Calculated properties

An In atom (bonded to 6 O; 2.66 Å from the defect) at an O vacancy (charge +2; the missing O was bonded to 1 In and 3 Ga; nearest metals Ga at 2.2 Å, Ga at 2.3 Å, Ga at 2.3 Å, In at 2.7 Å and Ga at 3.0 Å) in amorphous In-Ga oxide (In:Ga = 1:1) was studied in r²SCAN (remark: such values missed their lab check, which had only other elements; a learned potential made the glass), where its ¹¹⁵In nuclear quadrupole coupling constant (C_Q) equals 272 MHz and its EFG asymmetry parameter η equals 0.84.

Within TASK, a regular Si-Si bond with added H near the interface of SiO2 on relaxed Si0.5Ge0.5(001) (0.7 Å into the Si0.5Ge0.5 from interface 2) (remark: one site in one model; a metastable level in HSE06; the same calculation in HSE06 missed its lab check) is found to have an ε(+1/0) − E$_{VBM}$, Si$_{0.5}$Ge$_{0.5}$ of 0.33 eV.

The reaction O-H* + Hf(NEtMe)4 → O-Hf(NEtMe)3* + HNEtMe (first ligand exchange) on hydroxylated monoclinic HfO$_2$ ($\bar{1}$11) with terminal OH, bridging OH and H$_2$O densities of 2.3, 2.3 and 2.3 nm⁻² respectively (slab area 1.31 nm² per cell) was studied in HSE06-D3(BJ)//r²SCAN+rVV10 (remark: r2SCAN+rVV10 missed its lab check on barriers; other bonds change too), where its barrier height ΔE‡ referenced to the adsorbed reactant state equals 0.07 eV.

Within r²SCAN+rVV10, 4H-SiC(000$\bar{1}$) with one H per top C atom, after an uptake of 4.1 HCl nm⁻² (0.98 nm^2 surface supercell) (remark: a rebuilt layer, which a real surface needn't reach; from a provisional projection; on the hexagonally stacked one of this polytype's two terraces) is found to have an average ICOHP of the Cl-Si bonds for added Cl coordinated to 1 Si of -7.25 eV and a mean ICOBI per Cl–Si bond, added Cl with 1 Si neighbours of 0.86.

An O atom (neighbours Ga at 1.89 Å (which has 4 O), Ga at 1.91 Å (5 O), Ga at 1.98 Å (5 O), Zn at 2.12 Å (4 O); 3.74 Å from the defect) at an O vacancy (charge +2; the missing O was bonded to 2 Ga and 1 Zn; nearest metals Zn at 2.2 Å, Ga at 2.9 Å, Ga at 3.4 Å, Ga at 3.4 Å and Zn at 3.4 Å) in amorphous Ga-Zn-O with Ga:Zn = 2:1 was studied in r²SCAN (remark: not checked against measurements; a learned potential made the glass; includes a lasting rearrangement of the glass; without the cell's charged background, about 0.2 eV higher per unit of positive charge; with the core hole its sign may differ), where its initial-state O 1s core-level binding energy shift relative to the O average in the defect-free film equals 0.04 eV and its ΔE$_B$(O 1s, initial state) with respect to the same site in the defect-free cell equals -1.16 eV.

Within HSE06, N on O's site next to interstitial H in hexagonal La2O3 (P-3m1) (charge -1, spin 1/2, on the O site with 6 La at a mean 2.73 Å, about C3v symmetry, nucleus: La with 6 O at 2.36 to 2.78 Å, 1 H at 2.38 Å and 1 N at 2.83 Å, 2.38 Å from the atom with the most spin, mean of 3 alike) (remark: hardly checked against measurements for such a metal; this charge is never the stable one; the orbital term is left out, and may be large; the isotropic part lacks core polarization) is found to have a smallest-magnitude principal value of the HFC tensor A(¹³⁹La) of -7.50 MHz, a lanthanum-139 principal hyperfine constant A$_2$ (second largest in magnitude) of -21.4 MHz and a lanthanum-139 principal hyperfine constant A$_{zz}$ (largest in magnitude) of -23.2 MHz.

Ru(Me-amd)2(CO)2 adsorbed on Ru(10-15) precovered with 1.8 Me-amd per nm² (1.69 nm² cell, Me-amd: N,N'-dimethylacetamidinate) was studied in rev-vdW-DF2 (remark: this method missed its lab check on clean surfaces; an adsorbed state may be short-lived; it binds differently on the clean surface), where its change in adsorption energy relative to the clean surface (positive = weaker binding) equals 1.65 eV.

An O atom (neighbours Zn at 1.95 Å (which has 4 O), Zn at 1.98 Å (4 O), In at 2.09 Å (5 O), In at 2.24 Å (6 O)) in amorphous InGaZnO4 of low density (5.24 g/cm³) (defect-free, quenched sample 6, 1 eV broadening, energy scale calibrated to ZnO's measured peak) was studied in r²SCAN with half a core hole (remark: not checked against measurements; a learned potential made the glass), where its O K-edge absorption cross section at the 1st of 3 peaks equals 1.06 Mb, its oxygen K-edge photoabsorption cross section at peak 2 of 3 equals 1.05 Mb and its absolute height of the 3rd of 3 oxygen K-edge absorption peaks equals 1.14 Mb.